{"formula": "DyCuPb", "sg": "P63/mmc", "xc": "r2SCAN meta-GGA", "reflectance at a wavelength of 450 nm [%]": 39, "reflectance at a wavelength of 550 nm [%]": 47, "reflectance at a wavelength of 633 nm [%]": 59, "reflectance at a wavelength of 650 nm [%]": 61}